Computed values

CrBe₂F₆ (space group #14) by r2SCAN+U+rVV10 -> density 2.82 g/cm³, energy above competing phases 33 meV/atom
ScMgCsF₆ (space group #74) by DFT-r2SCAN -> density 3.57 g/cm³, energy above competing phases -19 meV/atom, cohesive energy 5.19 eV/atom
KLaTc2O6 (space group R-3) by r2SCAN+rVV10 -> density 6.34 g/cm³, energy above competing phases -77 meV/atom, cohesive energy 5.93 eV/atom
AlBe₂CuS₄ (space group #7) by DFT-PBE -> density 2.98 g/cm³, energy above competing phases 21 meV/atom, cohesive energy 4.25 eV/atom
Ir₂HgLiTe₄ (space group #164) by DFT-r2SCAN -> density 9.18 g/cm³, energy above competing phases 55 meV/atom, cohesive energy 3.57 eV/atom, states at Fermi level 0.19 per eV per atom
V₂K₂O₅ (space group #123) by r2SCAN+U -> density 3.70 g/cm³, energy above competing phases 229 meV/atom, states at Fermi level 0.24 per eV per atom
BaPtZn (space group P63/mmc) by DFT-r2SCAN -> density 8.45 g/cm³, energy above competing phases -41 meV/atom, cohesive energy 3.80 eV/atom, states at Fermi level 0.39 per eV per atom
bazirite (barium zirconium silicate) by DFT-r2SCAN -> density 3.78 g/cm³, energy above competing phases -10 meV/atom, cohesive energy 6.67 eV/atom; vs experiment: density = 3.85 g/cm³ (bazirite, synthetic)
Cu₂CaF₈ (space group #97) by DFT-r2SCAN -> density 3.66 g/cm³, cohesive energy 3.83 eV/atom
Zr2V3Sb (space group P63/mmc) by DFT-PBE -> density 7.03 g/cm³, energy above competing phases 72 meV/atom, cohesive energy 5.46 eV/atom, states at Fermi level 0.89 per eV per atom
CsMnSb (space group P4/nmm) by DFT-r2SCAN -> density 4.98 g/cm³, energy above competing phases -117 meV/atom, cohesive energy 2.69 eV/atom
NbGaPb₂O₆ (space group #8) by r2SCAN+rVV10 -> density 8.61 g/cm³, cohesive energy 5.41 eV/atom
Ca4CoO5 (space group R-3m) by r2SCAN+U+rVV10 -> density 3.90 g/cm³, energy above competing phases 33 meV/atom
U3PtP3 (space group R3m) by DFT-r2SCAN -> density 10.97 g/cm³, energy above competing phases 33 meV/atom, cohesive energy 5.83 eV/atom, states at Fermi level 0.87 per eV per atom
ZnYPO (space group #166) by DFT-PBE -> density 5.01 g/cm³, energy above competing phases -25 meV/atom, cohesive energy 4.86 eV/atom
Cr₂Sr₇O₁₁ (space group #139) by r2SCAN+U -> density 5.18 g/cm³, energy above competing phases 30 meV/atom, states at Fermi level 0.25 per eV per atom
CaMnRh2O6 (space group P63/mcm) by r2SCAN+U -> density 5.10 g/cm³, energy above competing phases 72 meV/atom
TiOF₂ (titanium oxydifluoride) (space group #98) by r2SCAN+U -> density 2.49 g/cm³, energy above competing phases 33 meV/atom; vs experiment: TiOF2 (cubic, Pm-3m): density = 3.09 g/cm³ (X-ray diffraction)
BaSbSe₂F (space group #2) by r2SCAN+rVV10 -> density 5.35 g/cm³, cohesive energy 4.20 eV/atom
β1-AlCu₃ by DFT-r2SCAN -> density 7.48 g/cm³, energy above competing phases 17 meV/atom, cohesive energy 4.00 eV/atom, states at Fermi level 0.26 per eV per atom
BaKP (space group #216) by r2SCAN+rVV10 -> density 3.14 g/cm³, cohesive energy 3.11 eV/atom
TeSeO6 (space group R-3) by DFT-r2SCAN -> density 6.01 g/cm³, cohesive energy 3.28 eV/atom
NiLa₂Sr₆C (space group #164), treated as non-magnetic by DFT-r2SCAN -> density 3.54 g/cm³, cohesive energy 3.12 eV/atom, states at Fermi level 0.905 per eV per atom
NiKBO₃ (space group #198) by r2SCAN+U -> density 3.30 g/cm³, energy above competing phases 70 meV/atom